Simulation summary

PBE+D3(BJ) run on trigonal Ga3InTeSe3 (P3m1), P-for-Te substitution, biaxially strained by -0.75% in the ordered crystal's own (0001) plane, 1 out of 4 (remark: doubtful) finished: substitution energy E_sub = 0.72 eV
DFT (PBE) run on trigonal Pt2Si (P31m), Sb-for-Si substitution (9-fold site), 1/9 substitution (remark: doubtful: it includes the strain energy of another functional's geometry) finished: substitution energy E_sub = 2.46 eV
TPSS run on tetragonal CdSnSe2 (P4/mmm), Ga-for-Cd substitution, 1/8 substitution (remark: doubtful: it includes the strain energy of another functional's geometry) finished: substitution energy E_sub = 0.12 eV
PET-OMat-S (machine-learned potential) run on 1T-TaS2, P-for-S substitution, 1/18 substitution (remark: doubtful: it includes the strain energy of another functional's geometry) finished: substitution energy E_sub = 1.28 eV
DFT (PBEsol) run on rhombohedral Cd5LiO3F5 (R3m), In-for-Cd substitution (next to 1 F and 3 O), 1/10 substitution finished: substitution energy E_sub = -0.95 eV
DFT (PBE) run on trigonal GeSi2C2Sn (P3m1), Bi-for-Si substitution (next to 4 C), 1/8 substitution (remark: doubtful: it includes the strain energy of another functional's geometry) finished: substitution energy E_sub = 1.84 eV
DFT (PBE) run on monoclinic Sn3HfS8 (Cm), Sb-for-Sn substitution (site 3 of 3), 1/6 substitution (remark: doubtful: it includes the strain energy of another functional's geometry) finished: substitution energy E_sub = 0.79 eV
DFT-LDA run on CoNi3Si2 (Pmc21), Ge substituting for Si (next to 4 Co and 6 Ni), 1 in 8 (remark: doubtful: it includes the strain energy of another functional's geometry) finished: substitution energy E_sub = 0.94 eV
PBE+D3(BJ) run on 6R-CaSi2 (R-3m), La substituting for Ca, 1 in 8 (remark: doubtful: it includes the strain energy of another functional's geometry) finished: substitution energy E_sub = -0.29 eV
DFT-LDA run on tetragonal AlBN2 (P-4m2), Pb-for-Al substitution, 1/8 substitution (remark: doubtful: it includes the strain energy of another functional's geometry) finished: substitution energy E_sub = 8.57 eV
PET-OMat-S (machine-learned potential) run on δ3-MoN, W-for-Mo substitution (site 2 of 2), 1/16 substitution finished: substitution energy E_sub = 0.42 eV
revTPSS run on C15 Pt2Na, Sr-for-Na substitution, 1/8 substitution (remark: doubtful: it includes the strain energy of another functional's geometry) finished: substitution energy E_sub = -2.19 eV
PET-MAD-S 1.6 (machine-learned potential) run on trigonal Si2CGe (P3m1), B-for-C substitution (site 3 of 4), 1/12 substitution finished: substitution energy E_sub = -0.59 eV
PBE+D3(BJ) run on trigonal Al4Se3S (P3m1), Sn-for-Al substitution (site 2 of 4), 1/16 substitution (remark: doubtful) finished: substitution energy E_sub = 1.60 eV
SevenNet-0 (machine-learned potential) run on skutterudite Ru4EuP12, Rh-for-Ru substitution, 1/8 substitution finished: substitution energy E_sub = -0.24 eV
DFT-LDA run on Sn2SeTe (R-3m), Bi substituting for Sn, 1 in 14 finished: substitution energy E_sub = 0.69 eV
r2SCAN+rVV10 run on alpha-SrSi2, Ga-for-Si substitution, 1/16 substitution (remark: doubtful: it includes the strain energy of another functional's geometry) finished: substitution energy E_sub = -0.31 eV
PW91 run on rhombohedral SnGeSTe (R3m), Sb-for-Te substitution, 1/7 substitution (remark: doubtful: it includes the strain energy of another functional's geometry) finished: substitution energy E_sub = 1.02 eV
PET-OMat-S (machine-learned potential) run on TiP-type HfP (P63/mmc), Se-for-P substitution (site 2 of 2), 1/16 substitution finished: substitution energy E_sub = 0.96 eV
DFT-LDA run on rhombohedral TiMg2GeO6 (R3), Ta-for-Ti substitution, 1/4 substitution (remark: doubtful) finished: substitution energy E_sub = 1.88 eV
DFT (PBE) run on rhombohedral SnCdS3 (R-3), Tl-for-Cd substitution, 1/6 substitution finished: substitution energy E_sub = 1.09 eV
r2SCAN meta-GGA run on orthorhombic TiWSiGe (Pmm2), Ta-for-W substitution, 1/8 substitution finished: substitution energy E_sub = -0.59 eV
PBE+D3(BJ) run on HfZrS3Se (P3m1), Sb substituting for Se (next to 3 Hf), 1 in 6 finished: substitution energy E_sub = 2.60 eV
DFT (PBE) run on rhombohedral AlInMgO4 (R3m), Zn-for-Mg substitution, 1/4 substitution finished: substitution energy E_sub = 2.64 eV
DFT (PBE) run on monoclinic InSc4N5 (C2/m), C-for-N substitution (next to 2 In and 4 Sc), 1/15 substitution finished: substitution energy E_sub = 3.51 eV
r2SCAN meta-GGA run on trigonal Mo2W2NbC5 (P3m1), Ti-for-W substitution (site 2 of 2), 1/8 substitution finished: substitution energy E_sub = 0.35 eV
DFT (PBEsol) run on MgMnSeTe (Pm), Ga substituting for Mn, 1 in 8 (remark: doubtful) finished: substitution energy E_sub = -0.21 eV
DFT (PBE) run on Zr2AlN (P63/mmc), In substituting for Al, 1 in 8 finished: substitution energy E_sub = 0.15 eV
PET-OMat-S (machine-learned potential) run on monoclinic Ti6CN5 (P2/m), Mo-for-Ti substitution (site 2 of 4), 1/12 substitution finished: substitution energy E_sub = 2.97 eV
SevenNet-l3i5 (machine-learned potential) run on InSb, Ge-for-Sb substitution, 1/16 substitution finished: substitution energy E_sub = 0.41 eV
PET-OMat-S (machine-learned potential) run on tetragonal GaIn3Sc2N6 (P4mm), Y-for-Sc substitution (site 1 of 2), 1/8 substitution finished: substitution energy E_sub = 0.33 eV
DFT (PBEsol) run on InAlN2 (P3m1), Sn substituting for Al, 1 in 9 (remark: doubtful: it includes the strain energy of another functional's geometry) finished: substitution energy E_sub = 3.61 eV